With r2SCAN+D3(BJ), we obtain for P on the S site (site 2 of 4) in V2WNbS8 [Imm2] (1 out of 16) an energy of substitution of 1.54 eV.
With GGA-PBEsol, we obtain for the (010) surface of Mg3Pd3Ga2 [Cmcm] (9.9 Å film) a DOS near EF (about ±0.2 eV) of 0.346 states/eV per atom.
Calculations on Mg on the Ca site in ZnCa [P63/mmc] (25% Mg doping) with r2SCAN+rVV10 yield a DOS near EF (about ±0.4 eV) of 0.581 states/eV per atom.
With r²SCAN, we obtain for Al2InBP4 [Amm2] a volume of 19.4 Å^3/atom.
Calculations on Ti on the Sc site in AlGaScN3 [P3m1] (1 out of 4) with r²SCAN yield a lattice parameter a of 3.005 Å, a cell parameter along the c axis of 7.345 Å, a mean dopant-site bond length (CN = 6) of 2.149 Å and a ΔV_atom/V_atom of -1.469 %.
Calculations on the (0 1 0) surface plane of TiHf2N [Immm] (slab thickness = 10.2 Å) with r²SCAN yield a specific surface energy of 2.01 J/m^2.
With HSE06, we obtain for the (010) surface of NiYb [Pnma] (9.7 Å film) (remark: doubtful: it includes the strain energy of another functional's geometry) a specific surface energy of 1.02 J/m^2.
With HSE06, we obtain for Zn substituting for Sn (next to 2 Ag and 5 Au) in Au7AgIn6Sn2 [Pmm2] (1 in 4) an energy of substitution of -0.09 eV.
With PBEsol+SOC, we obtain for Cu on the Ti site in titanium dioxide-II [Pbcn] (25% Cu doping) a total magnetic moment per cell of 0.935 μ_B, a largest local spin magnetic moment μ_spin of 0.379 μ_B and a largest magnitude of the atomic orbital moment μL of 0.025 μ_B.
With r2SCAN+D4, we obtain for a free-standing 2D crystal of Ga3In3Se4Te2 [Cm] (layer count 1) a calculated energy gap of 1.68 eV.
Calculations on neutral interstitial Br in cesium bromodiiodide (CsI2Br) [Pnma] (vs. pure elements, 32 atoms/cell) with HSE06 (remark: doubtful: it includes the strain energy of another functional's geometry) yield a ΔEf of 0.68 eV.
With HSE12, we obtain for Pt2CoGe4 [C2/m] a DOS near EF (about ±0.2 eV) of 0.215 states/eV per atom.
Calculations on Al substituting for Co in Fe7Co [Pmmm] (1 in 4) with r²SCAN yield a DOS near EF (about ±0.4 eV) of 0.578 states/eV per atom, a degree of spin polarisation around EF of -36.57 %, a total magnetic moment per cell of 76.44 μ_B and a largest local spin magnetic moment μ_spin of 2.679 μ_B.
With LDA, we obtain for a neutral H interstitial in TlGeSbBr6 [P312] (27-atom cell, from the pure elements) (remark: doubtful: it includes the strain energy of another functional's geometry) a ΔEf of 2.20 eV.
With PET-OMat-S (machine-learned potential), we obtain for RuNbC [P4/nmm] a volume of 12.5 Å^3/atom.
Calculations on a (001)-oriented film of Co2Mo (thickness ≈ 8 Å, indexed as {0001} in the underlying hexagonal cell, Ni substituted for the outermost Co) with GGA-PBEsol yield a work function φ of 4.92 eV.